First-principles data

crystal & symmetry & case & theory & result \\
\hline
monoclinic TiCuGd₂O₆ & No. 11 & - & r²SCAN & mass density 7.44 g/cm3; formation energy with respect to competing phases 33 meV atom⁻¹; E_coh 6.42 eV/atom \\
rhombohedral Fe₁₄MnTi₆Si₇ & No. 146 & - & r2SCAN+DMFT at 600 K with a fixed double counting & relative change in resistivity for a tenfold reduction in the assumed scattering rate 24 %; κ_e(600 K) from paramagnetic DMFT 0.5 W/(m K) \\
cubic Ru₂LiSi & No. 225 & spin-orbit: if heavy & anisotropic Eliashberg theory in r2SCAN & anisotropic Eliashberg T_c (r2SCAN, with any spin-orbit correction) 6.4 K \\
monoclinic W₃Ta₂Si₁₀(010) & No. 12 & - & r²SCAN & specific surface energy 2.2 J m-2 \\